First-principles data

Hg3Be3Se4Te2 [P3m1] was studied in WC (remark: doubtful: it includes the strain energy of another functional's geometry), where its formation energy from the elements equals -0.30 eV/atom.
La6Zn4AlSn [I4/mmm] was studied in rev-vdW-DF2 (remark: doubtful: it includes the strain energy of another functional's geometry), where its formation energy from the elements equals -0.41 eV/atom.
Within r2SCAN+D3(BJ)-ATM, Na4AuHCl2 [P2/m] is found to have a formation energy from the elements of -1.11 eV/atom.
Ge4RuP4 [P1] was studied in vdW-DF2 (remark: doubtful: it includes the strain energy of another functional's geometry), where its formation energy from the elements equals -0.01 eV/atom.